At the r²SCAN+rVV10//rev-vdW-DF2 level, SiCl4* scission to SiCl3* + Cl* on Si-terminated RhSi (011) (MnP structure type, axis convention b < a < c) precovered by 20.2 Rh nm⁻² (supercell area of 1.58 nm²) (remark: the same calculation in rev-vdW-DF2 missed its lab check on clean surfaces' barriers; the saddle is mainly another motion than the bond's breaking; it binds differently on the clean surface) shows a ΔE_TS relative to the clean surface (gas-phase reference for both) of -1.43 eV.
According to r²SCAN+rVV10//rev-vdW-DF2, RhH(CO)4* dissociation to Rh(CO)4* + H* on H/Rh(111) with an initial coverage of 9.9 H atoms/nm² (supercell area of 1.01 nm²) (remark: the same calculation in rev-vdW-DF2 missed its lab check on clean surfaces' barriers; the slab's lower magnetic state isn't used; the clean surface's value is doubtful) has a ΔE_TS relative to the clean surface (gas-phase reference for both) of 0.39 eV.
According to optB88-vdW//rev-vdW-DF2, H loss from adsorbed SiHCl3 to give SiCl3* and H* on the Co/Si termination of CoSi(100) after preadsorption of 3.4 CH2CHCH2/nm² (supercell area of 1.17 nm²) (remark: the same calculation in rev-vdW-DF2 missed its lab check on clean surfaces' barriers; the layer rearranges into a higher form than its reference, and a lower one may exist; the clean surface's value is doubtful) has a ΔE_TS relative to the clean surface (gas-phase reference for both) of 0.30 eV.
According to r²SCAN+rVV10//rev-vdW-DF2, the reaction Al(CH3)3* → Al(CH3)2* + CH3* on Al/Ni-terminated NiAl(110) precovered with 1.2 dmap per nm² (1.64 nm² cell, dmap: 1-dimethylamino-2-propoxide) (remark: the same calculation in rev-vdW-DF2 missed its lab check on clean surfaces' barriers; counts from the reactant's rearranged layer; the top may be too high, as its layer is in a higher form than the reactant's; the search may have missed a lower arrangement of the layer; it binds differently on the clean surface; the clean surface's cell may differ in width) has a ΔE_TS relative to the clean surface (gas-phase reference for both) of 0.11 eV.
According to optB88-vdW//rev-vdW-DF2, the reaction Zn(C2H5)2* → Zn(C2H5)* + C2H5* on Ir(111) precovered with 2.5 Me-amd per nm² (1.61 nm² cell, Me-amd: N,N'-dimethylacetamidinate) (remark: the same calculation in rev-vdW-DF2 missed its lab check on clean surfaces' barriers; the saddle is mainly another motion than the bond's breaking; the clean surface's cell may differ in width) has a ΔE_TS relative to the clean surface (gas-phase reference for both) of 0.57 eV.
According to rev-vdW-DF2, H2* → 2 H* over amidinate-covered Ru(0001) at a Me-amd density of 1.9 nm⁻² (1.59 nm² cell, Me-amd: N,N'-dimethylacetamidinate) (remark: this method missed its lab check on clean surfaces' barriers; the clean surface's cell may differ in width) has a ΔE_TS relative to the clean surface (gas-phase reference for both) of 0.13 eV.
At the r²SCAN+rVV10//rev-vdW-DF2 level, O loss from MoO2(acac)2* to give MoO(acac)2*, with O left adsorbed, on Mo(110) already covered by 11.4 adsorbed Si per nm² (1.75 nm² cell, acac: acetylacetonate) (remark: the same calculation in rev-vdW-DF2 missed its lab check on clean surfaces' barriers; the surface itself rearranges; only an estimate, as no saddle converged; it binds differently on the clean surface) shows a ΔE_TS relative to the clean surface (gas-phase reference for both) of 3.77 eV.
At the r²SCAN+rVV10//rev-vdW-DF2 level, the reaction NiCp(NO)* → Ni(NO)* + (Cp)* on Ni-terminated δ-Ni2Si(100) (axes b < a < c) precovered with 5.7 CH3 per nm² (supercell area of 1.05 nm²) (remark: the same calculation in rev-vdW-DF2 missed its lab check on clean surfaces' barriers; the layer rearranges into a higher form than its reference, and a lower one may exist; the clean surface was searched harder than the layer; it binds differently on the clean surface) shows a ΔE_TS relative to the clean surface (gas-phase reference for both) of 1.97 eV.
At the r²SCAN+rVV10//rev-vdW-DF2 level, the reaction Ru(Me-amd)2(CO)2* → Ru(CH3NC(CH3)NCH2)(Me-amd)(CO)2* + H* on Al-terminated RuAl(100) precovered with 14.9 Al per nm² (1.61 nm² cell, Me-amd: N,N'-dimethylacetamidinate) (remark: the same calculation in rev-vdW-DF2 missed its lab check on clean surfaces' barriers; the surface itself rearranges; the layer is metastable; it binds differently on the clean surface) shows a ΔE_TS relative to the clean surface (gas-phase reference for both) of -0.27 eV.
According to optB88-vdW//rev-vdW-DF2, the reaction AlCl3* → AlCl2* + Cl* on Al-terminated Al3Ti(110) precovered with 8.6 CH3 per nm² (supercell area of 1.4 nm²) (remark: the same calculation in rev-vdW-DF2 missed its lab check on clean surfaces' barriers; the layer has a lower arrangement that the search missed; the barrier may be far too high, as the path may not begin at the reactant's lowest pose; the surface itself rearranges; counts from the reactant's rearranged layer; the top may be too high, as its layer is in a higher form than the reactant's; the layer is metastable; only an estimate, as no saddle converged; it binds differently on the clean surface) has a ΔE_TS relative to the clean surface (gas-phase reference for both) of 3.31 eV.
According to r²SCAN+rVV10//rev-vdW-DF2, the reaction MoF6* → MoF5* + F* on Si-terminated tetragonal MoSi2(112) precovered with 6.5 CH3 per nm² (1.24 nm² cell) (remark: the same calculation in rev-vdW-DF2 missed its lab check on clean surfaces' barriers; the layer has a lower arrangement that the search missed; the saddle has no imaginary mode on a rigid slab; the surface itself rearranges; the layer rearranges into a higher form than its reference, and a lower one may exist; may include a further rebuilding of the surface; the saddle is mainly another motion than the bond's breaking; the clean surface's value is doubtful) has a ΔE_TS relative to the clean surface (gas-phase reference for both) of 1.81 eV.
At the r²SCAN+rVV10//rev-vdW-DF2 level, the reaction Pt(CH3)2(CO)2* + H* → Pt(CH3)(CO)2* + CH4* on Si-terminated PtSi(011) (axes b < a < c) precovered with 2.5 H per nm² (supercell area of 1.58 nm²) (remark: the same calculation in rev-vdW-DF2 missed its lab check on clean surfaces' barriers) shows a ΔE_TS relative to the clean surface (gas-phase reference for both) of 0.05 eV.
At the r²SCAN+rVV10//rev-vdW-DF2 level, WOCl4* → WCl4* + O* on Cl-precovered, Si-terminated tetragonal WSi2(112) (6.4 Cl/nm²) (supercell area of 1.24 nm²) (remark: the same calculation in rev-vdW-DF2 missed its lab check on clean surfaces' barriers; the layer has a lower arrangement that the search missed; the saddle has no imaginary mode on a rigid slab; the surface itself rearranges; the layer rearranges into a higher form than its reference, and a lower one may exist; may include a further rebuilding of the surface; the clean surface was searched harder than the layer; DFT didn't follow the whole path; the saddle is mainly another motion than the bond's breaking; it binds differently on the clean surface) shows a ΔE_TS relative to the clean surface (gas-phase reference for both) of 2.41 eV.
According to optB88-vdW//rev-vdW-DF2, the reaction TiCpCl3* → TiCpCl2* + Cl* on Al-terminated γ-TiAl(110) precovered with 3.7 CH3CH(CH2)CH3 per nm² (supercell area of 1.37 nm²) (remark: the same calculation in rev-vdW-DF2 missed its lab check on clean surfaces' barriers; the barrier may be too high, as the path starts above the reactants' lowest state; the surface itself rearranges; the layer rearranges into a higher form than its reference, and a lower one may exist; may include a further rebuilding of the surface; it binds differently on the clean surface; the clean surface's value is doubtful) has a ΔE_TS relative to the clean surface (gas-phase reference for both) of 0.93 eV.
According to RPBE//rev-vdW-DF2, the reaction Cu(acac)2* → Cu(CH3C(O)CHC(CH2)O)(acac)* + H* on Al-terminated θ-CuAl2(001) precovered with 16.4 H per nm² (1.83 nm² cell, acac: acetylacetonate) (remark: the barrier may be too high, as the path starts above the reactants' lowest state; the surface itself rearranges; the layer rearranges into a higher form than its reference, and a lower one may exist; may include a further rebuilding of the surface; the clean surface was searched harder than the layer; it binds differently on the clean surface) has a ΔE_TS relative to the clean surface (gas-phase reference for both) of 2.24 eV.
According to RPBE//rev-vdW-DF2, the reaction AlH(CH3)2* → AlH(CH3)* + CH3* on Al/Rh-terminated RhAl(110) precovered with 11.9 F per nm² (supercell area of 1.01 nm²) (remark: the layer has a lower arrangement that the search missed; the surface itself rearranges; may include a further rebuilding of the surface; it binds differently on the clean surface; the clean surface's value is doubtful) has a ΔE_TS relative to the clean surface (gas-phase reference for both) of -0.32 eV.